KZnSiO₂(BO₃) [I-4, No. 82], spin polarisation off; r2SCAN; crystallographic density D_x: 2.67 g/cm^3; cohesive energy per atom: 5.40 eV/atom
Tl₃₁In(P₂O₇)₈ [P3, No. 143]; r2SCAN; crystallographic density D_x: 7.44 g/cm^3; ΔE vs. competing phases: 18 meV/atom; cohesive energy per atom: 4.48 eV/atom
scandium phosphide (ScP) [F-43m, No. 216]; r2SCAN+rVV10; crystallographic density D_x: 2.45 g/cm^3; ΔE vs. competing phases: 577 meV/atom; cohesive energy per atom: 5.01 eV/atom; vs measured: ScP (Fm-3m): density 3.28 g/cm³ (X-ray), cohesive energy 1062 kJ/mol, or 5.503 eV per atom (heats of formation)
Zr₆VBr₁₁ [P-1, No. 2]; r2SCAN+rVV10; crystallographic density D_x: 4.71 g/cm^3; ΔE vs. competing phases: 118 meV/atom; cohesive energy per atom: 4.45 eV/atom
HfO2 [Pca21]; r2SCAN; crystallographic density D_x: 10.47 g/cm^3; ΔE vs. competing phases: 20 meV/atom; cohesive energy per atom: 7.80 eV/atom; vs measured: HfO2 (phase not stated): density 10.2 g/cm³, cohesive energy 7.815 eV per atom (heats of formation)
Zn₁₈GaZr₂₀N₄₀ [P1, No. 1]; r2SCAN; crystallographic density D_x: 6.14 g/cm^3; cohesive energy per atom: 5.34 eV/atom; DOS at E_F: 0.142 per eV per atom
bismuth antimonide (BiSb) [R-3c, No. 167]; r2SCAN+rVV10; crystallographic density D_x: 7.75 g/cm^3; ΔE vs. competing phases: 62 meV/atom; cohesive energy per atom: 2.62 eV/atom; DOS at E_F: 0.11 per eV per atom; vs measured: BiSb (R-3m): density 8.392 g/cm³ (284.15 K, specific gravity of Bi-Sb alloy)
Zr₅₇O₂₃ [P321, No. 150]; r2SCAN; crystallographic density D_x: 6.76 g/cm^3; ΔE vs. competing phases: 31 meV/atom; cohesive energy per atom: 6.57 eV/atom; DOS at E_F: 0.37 per eV per atom